Computed values

| Compound | Symmetry | Theory | Density [g/cm³] | Cohesive energy [eV/atom] |
|---|---|---|---|---|
| NaMgP | Pnma | DFT (r2SCAN) | 2.17 | 2.82 |